Calculated properties

At the r²SCAN level, Ca₄Mg₂Ag₅ [Ibam] shows a mean Bader basin volume (Ca) of 15.5 Å³, a mean Bader basin volume (Mg) of 8.8 Å³ and a mean Bader basin volume (Ag) of 36.9 Å³.
At the r2SCAN+rVV10 level, C₄H₁₄F₅InN₂ [Ibam] shows a mean Bader basin volume (N) of 12.1 Å³, a mean Bader basin volume (H) of 4.8 Å³, a mean Bader basin volume (In) of 11.1 Å³, a mean Bader basin volume (C) of 8.2 Å³ and a mean Bader basin volume (F) of 16.2 Å³.
According to r²SCAN, ScNiRu₂B [P4/mmm] has a mean Bader basin volume (Sc) of 9.9 Å³, a mean Bader basin volume (Ni) of 12.8 Å³, a mean Bader basin volume (Ru) of 17.6 Å³ and a mean Bader basin volume (B) of 6.8 Å³.
At the r2SCAN+rVV10 level, RbGd₂Ag₃Te₅ [Cmcm] shows a mean Bader basin volume (Rb) of 28.4 Å³, a mean Bader basin volume (Ag) of 22.7 Å³, a mean Bader basin volume (Gd) of 18.7 Å³ and a mean Bader basin volume (Te) of 40.1 Å³.
According to r²SCAN, Ba₇Ga₄Ge₉ [Fmm2] has a mean Bader basin volume (Ba) of 29.3 Å³, a mean Bader basin volume (Ga) of 22.6 Å³ and a mean Bader basin volume (Ge) of 31.0 Å³.
According to r²SCAN, Cr₂RhPt [Pmm2] has a mean Bader basin volume (Cr) of 10.3 Å³, a mean Bader basin volume (Rh) of 16.8 Å³ and a mean Bader basin volume (Pt) of 18.6 Å³.
At the r2SCAN+U level, SrNi(SeO4)2 [R-3] shows a mean Bader basin volume (Sr) of 17.6 Å³, a mean Bader basin volume (Ni) of 8.8 Å³, a mean Bader basin volume (Se) of 8.0 Å³ and a mean Bader basin volume (O) of 13.7 Å³.
At the r²SCAN level, Ta3Ir [Pm-3n] shows a mean Bader basin volume (Ta) of 14.9 Å³ and a mean Bader basin volume (Ir) of 23.2 Å³.